When Li2Ca(SO4)2 [C2/c] is calculated with r2SCAN, the volume is 12 Å³/atom.

When Heusler Au2HfIn is calculated with phonons alone in r2SCAN, at 300 K, the mean free path of electrons at 300 K in r2SCAN is 7.5 nm.